Computed values

- AlN (aluminum nitride), hydrogen–nitrogen complex (H(i)–N(i)), charge -1, spin 1/2, about Cs symmetry, nucleus: Al with 5 N at 1.93 to 2.00 Å, 1.93 Å from the atom with the most spin: DD-PBE0 on HSE06 geometries (remark: this charge is never the stable one; the isotropic part lacks core polarization) ²⁷Al isotropic hyperfine coupling constant -4.84 MHz, axial hyperfine coupling constant b of ²⁷Al with A∥ = a + 2b 5.47 MHz
- alpha-alumina (space group R-3c, no. 167), aluminum vacancy defect (Vac(Al)), charge +1, spin 1, about C1 symmetry, nucleus: Al with 6 O at 1.81 to 2.00 Å, 1.93 Å from the atom with the most spin: DD-PBE0 on HSE06 geometries (remark: the state is in doubt; the isotropic part lacks core polarization) ²⁷Al isotropic hyperfine coupling constant -11.1 MHz, axial hyperfine coupling constant b of ²⁷Al with A∥ = a + 2b 0.66 MHz